First-principles data

The 96 O atoms in amorphous InGaZnO4 with a low mass density of 5.53 g cm⁻³ (defect-free, melt-quenched sample 5) was studied in r2SCAN meta-GGA (remark: not checked against measurements; a learned potential made the glass), where its initial-state ⟨ΔE_B⟩ for O 1s (4 sites coordinated by 1 In, 1 Ga and 2 Zn, relative to ⟨E_B⟩ of all O sites) equals 0.19 eV and its average initial-state O 1s binding energy shift of the 3 atoms bonded to 1 In and 3 Zn, relative to the average over all O atoms equals 0.11 eV.